| formula | symmetry | method | adsorption energy of N by BEEF-vdW [eV] |
|---|---|---|---|
| (10-10)-oriented ordered W<sub>0.5</sub>Mo<sub>0.5</sub>C surface | P-6m2 | BEEF-vdW, on RPBE's structures | -1.27 |
| (001)-oriented ThTcRuP<sub>2</sub> surface | I-4m2 | BEEF-vdW, on RPBE's structures | -1.13 |